Calculated properties

According to r2SCAN on HSE06 geometries, F at the O position (FO) in HfZrO₄ (No. 7) (polar orthorhombic phase, Hf and Zr in alternate (001) planes, charge 0, spin 1/2, on the O site with 1 Hf and 2 Zr at a mean 2.11 Å, about C1 symmetry, nucleus: Zr with 6 O at 2.11 to 2.39 Å and 1 F at 2.20 Å, with the most spin) (remark: hardly checked against measurements for such a metal; much of the isotropic part may be the PAW potential's error; the isotropic part is numerically unsure by about 3 MHz; the orbital term is left out, and may be large; the isotropic part lacks core polarization; in a test radical the isotropic part was over 25% off the all-electron value) has an isotropic ⁹¹Zr hyperfine coupling a of 74.6 MHz.
At the r2SCAN on HSE06 geometries level, the vacancy-C pair (VO–CO) in monoclinic ZrO₂ (No. 14) (charge -1, spin 1/2, on the O site with 4 Zr at a mean 2.21 Å and the O site with 3 Zr at a mean 2.09 Å, about C1 symmetry, nucleus: Zr with 5 O at 2.11 to 2.20 Å and 1 C at 2.12 Å, 4.15 Å from the atom with the most spin) (remark: hardly checked against measurements for such a metal; much of the isotropic part may be the PAW potential's error; the isotropic part is numerically unsure by about 3 MHz; the orbital term is left out, and may be large; the isotropic part lacks core polarization; in a test radical the isotropic part was over 25% off the all-electron value) shows an isotropic ⁹¹Zr hyperfine coupling a of -10.3 MHz.